Computed values

DFT (PBEsol) gives Sn3As4 (P-43m, no. 215) a cell volume per atom of 27 Å^3/atom.